DFT results

α-cristobalite SiO2(101) with 4.9 Q³ silanols/nm², W atom (in CH3Cl3W; bonded to C and 3 Cl, and to O of the surface) of the adsorbed product of the step O-WCl4* + AlMe3 → O-WMeCl3* + AlMe2Cl (earlier: WCl5 binds at O-H and loses Cl as HCl), coverage = 0.61/nm2 by PBEsol ΔSCF on r2SCAN+rVV10 geometries (remark: its lab check passed, but had no case like this; its calibration, in a metal, may not carry over; the product may have lower forms; about the mean of a spin-split line; less sure for a transition metal in a compound) => E_B(W 4f7/2) (adsorbate-free surface E_vac = 0, calibrated to one experimental line) 40.08 eV
bare W(110), surface W atom (bonded to H and 10 W, and to C of the adsorbate; level with the adsorbate-free surface's top heavy atom; one of 2 alike) beside the adsorbed product of the step AlMe2(OiPr) → AlMe(OiPr)* + Me*, coverage 0.88 per nm² by RPBE ΔSCF on r2SCAN+rVV10 geometries (remark: its lab check passed, but had no case like this; the product may have lower forms) => W 4f7/2 binding energy (referenced to the Fermi level, calibrated to one measured line) 31.24 eV, W 4f7/2 relative binding energy (substrate line set to zero) -0.15 eV
orthorhombic Hf0.5Zr0.5O2 between W(001) electrodes with 6.0 more O per nm², W atom (bonded to 1 N at 1.93 Å, 1 O at 2.03 Å and 6 W at 2.57 to 3.47 Å; bonded to the added N; in the electrode's outer plane that the polarization points towards) at N on O's site (in the electrode's outer plane that the polarization points towards) in a stack by r2SCAN ΔSCF (remark: atoms' shifts narrowly missed their lab check; one small model of the interface; the stack has a lower, rebuilt form; includes a wider rearrangement of the stack; atoms move off their sites) => W 4f7/2 BE (vs. E_F, calibrated to one measured line) 31.36 eV, W 4f XPS chemical shift from the mean line of the electrode interior in the defect-free stack 0.37 eV